formula & symmetry & system & method & result \\
\hline
LaAu5 & P6/mmm, No. 191 & keeping the PuAu5 lattice & DFT-r2SCAN & C33 189.5 GPa; C44 22.99 GPa; ν_VRH 0.393; longitudinal acoustic velocity (polycrystalline average) 3.366 km/s; polycrystalline transverse sound velocity 1.412 km/s; Debye temperature from elastic constants 172.8 K \\
CsRbPdC2 & P3m1, No. 156 & - & DFT-PBEsol & C33 231.2 GPa; C44 4.52 GPa; ν_VRH 0.325 \\
Mg2LuTaO6 & R3, No. 146 & - & DFT-PBEsol & C33 240.7 GPa; C44 84.34 GPa; ν_VRH 0.275; longitudinal acoustic velocity (polycrystalline average) 6.040 km/s; polycrystalline transverse sound velocity 3.366 km/s; Debye temperature from elastic constants 495.6 K \\
LaHgGa2Al4 & P4/mmm, No. 123 & - & DFT-PBEsol & C33 138.5 GPa; C44 56.92 GPa; ν_VRH 0.279; longitudinal acoustic velocity (polycrystalline average) 4.602 km/s; polycrystalline transverse sound velocity 2.547 km/s; Debye temperature from elastic constants 310.7 K \\
V5WRu4 & P4/mmm, No. 123 & - & DFT-PBEsol & C33 416.2 GPa; C44 109.4 GPa; ν_VRH 0.326; longitudinal acoustic velocity (polycrystalline average) 6.297 km/s; polycrystalline transverse sound velocity 3.200 km/s; Debye temperature from elastic constants 450.3 K \\
TaNi2Al5 & I4/mmm, No. 139 & - & DFT-PBEsol & C33 234.9 GPa; C44 110.4 GPa; ν_VRH 0.247; longitudinal acoustic velocity (polycrystalline average) 6.433 km/s; polycrystalline transverse sound velocity 3.728 km/s; Debye temperature from elastic constants 514.9 K \\
Pt5Al & P4/mmm, No. 123 & - & DFT-r2SCAN & C33 311.0 GPa; C44 72.08 GPa; ν_VRH 0.383; longitudinal acoustic velocity (polycrystalline average) 4.220 km/s; polycrystalline transverse sound velocity 1.839 km/s; Debye temperature from elastic constants 251.1 K \\
COSe & R3m, No. 160 & - & vdW-DF3-opt1 & C33 38.66 GPa; C44 3.31 GPa; ν_VRH 0.253 \\
Ir5InAl4 & P4/mmm, No. 123 & - & DFT-r2SCAN & C33 349.6 GPa; C44 108.9 GPa; ν_VRH 0.289; longitudinal acoustic velocity (polycrystalline average) 5.261 km/s; polycrystalline transverse sound velocity 2.867 km/s; Debye temperature from elastic constants 394.0 K \\
Zn3BeN2O & P4/mmm, No. 123 & - & DFT-r2SCAN & C33 283.3 GPa; C44 34.88 GPa; ν_VRH 0.365; longitudinal acoustic velocity (polycrystalline average) 6.112 km/s; polycrystalline transverse sound velocity 2.817 km/s; Debye temperature from elastic constants 437.0 K \\
YGaGe & P63/mmc, No. 194 & - & DFT-PBEsol & C33 120.5 GPa; C44 59.93 GPa; ν_VRH 0.306; longitudinal acoustic velocity (polycrystalline average) 4.451 km/s; polycrystalline transverse sound velocity 2.351 km/s; Debye temperature from elastic constants 288.6 K \\
Ba4SbTe2F & I4/mmm, No. 139 & - & DFT-PBEsol & C33 56.87 GPa; C44 11.43 GPa; ν_VRH 0.244; longitudinal acoustic velocity (polycrystalline average) 3.168 km/s; polycrystalline transverse sound velocity 1.843 km/s; Debye temperature from elastic constants 179.3 K \\
AgAl2Te4 & P-42m, No. 111 & - & DFT (LDA) & C33 53.17 GPa; C44 16.96 GPa; ν_VRH 0.341; longitudinal acoustic velocity (polycrystalline average) 3.226 km/s; polycrystalline transverse sound velocity 1.585 km/s; Debye temperature from elastic constants 170.5 K \\
Ti2Rh2GaAl & P-6m2, No. 187 & - & DFT-PBEsol & C33 303.8 GPa; C44 31.13 GPa; ν_VRH 0.354; longitudinal acoustic velocity (polycrystalline average) 5.761 km/s; polycrystalline transverse sound velocity 2.742 km/s; Debye temperature from elastic constants 378.0 K \\
Hf6ZrTiN2 & P4/mmm, No. 123 & - & DFT-PBEsol & C33 258.2 GPa; C44 99.27 GPa; ν_VRH 0.262; longitudinal acoustic velocity (polycrystalline average) 4.845 km/s; polycrystalline transverse sound velocity 2.751 km/s; Debye temperature from elastic constants 351.1 K \\
Sc2FeAl4Ga2 & I4/mmm & - & DFT-HSE06 & C33 189.7 GPa; C44 38.55 GPa; ν_VRH 0.259; longitudinal acoustic velocity (polycrystalline average) 6.295 km/s; polycrystalline transverse sound velocity 3.589 km/s; Debye temperature from elastic constants 460.6 K \\
V8W & I4/mmm, No. 139 & - & DFT-r2SCAN & C33 313.3 GPa; C44 27.63 GPa; ν_VRH 0.397; longitudinal acoustic velocity (polycrystalline average) 5.752 km/s; polycrystalline transverse sound velocity 2.374 km/s; Debye temperature from elastic constants 335.5 K \\
MgSc2SiO6 & R-3 & - & DFT-HSE06 & C33 275.4 GPa; C44 85.54 GPa; ν_VRH 0.238; longitudinal acoustic velocity (polycrystalline average) 8.532 km/s; polycrystalline transverse sound velocity 5.000 km/s; Debye temperature from elastic constants 769.6 K \\
AlAsS4 & I-4, No. 82 & - & DFT-PBEsol & C33 35.76 GPa; C44 23.02 GPa; ν_VRH 0.233; longitudinal acoustic velocity (polycrystalline average) 3.709 km/s; polycrystalline transverse sound velocity 2.190 km/s; Debye temperature from elastic constants 252.8 K \\
CdGeCl6 & R-3, No. 148 & - & DFT-PBEsol & C33 67.27 GPa; C44 19.18 GPa; ν_VRH 0.270; longitudinal acoustic velocity (polycrystalline average) 3.758 km/s; polycrystalline transverse sound velocity 2.111 km/s; Debye temperature from elastic constants 247.2 K \\
Mo6InSi & P4/mmm, No. 123 & - & DFT-r2SCAN & C33 290.2 GPa; C44 115.5 GPa; ν_VRH 0.369; longitudinal acoustic velocity (polycrystalline average) 5.790 km/s; polycrystalline transverse sound velocity 2.640 km/s; Debye temperature from elastic constants 354.1 K \\
YPdAl5 & P4/mmm, No. 123 & - & HISS+SOC & C33 212.5 GPa; C44 63.97 GPa; ν_VRH 0.210; longitudinal acoustic velocity (polycrystalline average) 6.688 km/s; polycrystalline transverse sound velocity 4.054 km/s; Debye temperature from elastic constants 508.1 K \\
Rh2Pt2Ni3Al7 & P4/mmm, No. 123 & - & DFT-PBEsol & C33 221.5 GPa; C44 111.2 GPa; ν_VRH 0.345; longitudinal acoustic velocity (polycrystalline average) 5.638 km/s; polycrystalline transverse sound velocity 2.740 km/s; Debye temperature from elastic constants 391.0 K \\
Hf2VGe2 & P4/mbm & - & DFT-PBEsol & C33 248.7 GPa; C44 128.1 GPa; ν_VRH 0.241; longitudinal acoustic velocity (polycrystalline average) 5.164 km/s; polycrystalline transverse sound velocity 3.018 km/s; Debye temperature from elastic constants 388.8 K \\
BaMgPH & P4/nmm, No. 129 & keeping the BaMgAsH lattice & DFT-HSE06 & C33 45.85 GPa; C44 21.32 GPa; ν_VRH 0.214; longitudinal acoustic velocity (polycrystalline average) 4.377 km/s; polycrystalline transverse sound velocity 2.640 km/s; Debye temperature from elastic constants 305.4 K \\
Zr6WPd & I4/mmm, No. 139 & - & DFT-r2SCAN & C33 140.6 GPa; C44 44.26 GPa; ν_VRH 0.336; longitudinal acoustic velocity (polycrystalline average) 4.499 km/s; polycrystalline transverse sound velocity 2.234 km/s; Debye temperature from elastic constants 271.2 K \\
CdI2-type SiS2 & - & - & rVV10 & C33 37.94 GPa; C44 9.61 GPa; ν_VRH 0.234 \\
HfRh4In2Si & P4/mmm, No. 123 & - & DFT-PBEsol & C33 264.9 GPa; C44 62.02 GPa; ν_VRH 0.371; longitudinal acoustic velocity (polycrystalline average) 4.901 km/s; polycrystalline transverse sound velocity 2.221 km/s; Debye temperature from elastic constants 299.5 K \\
Hf5ZrO3 & R3, No. 146 & - & DFT-r2SCAN & C33 313.1 GPa; C44 118.0 GPa; ν_VRH 0.253; longitudinal acoustic velocity (polycrystalline average) 5.179 km/s; polycrystalline transverse sound velocity 2.978 km/s; Debye temperature from elastic constants 395.5 K \\
ScIrPdB2 & I-4m2, No. 119 & keeping the ScIrCoB2 lattice & DFT-r2SCAN & C33 500.6 GPa; C44 156.9 GPa; ν_VRH 0.284; longitudinal acoustic velocity (polycrystalline average) 7.122 km/s; polycrystalline transverse sound velocity 3.909 km/s; Debye temperature from elastic constants 579.1 K \\
Nb3Pt5 & P4/mmm, No. 123 & - & DFT-PBEsol & C33 416.4 GPa; C44 134.4 GPa; ν_VRH 0.304; longitudinal acoustic velocity (polycrystalline average) 4.956 km/s; polycrystalline transverse sound velocity 2.629 km/s; Debye temperature from elastic constants 349.6 K \\
Ir8Si & I4/mmm, No. 139 & - & DFT-r2SCAN & C33 500.5 GPa; C44 176.9 GPa; ν_VRH 0.346; longitudinal acoustic velocity (polycrystalline average) 4.948 km/s; polycrystalline transverse sound velocity 2.398 km/s; Debye temperature from elastic constants 332.6 K \\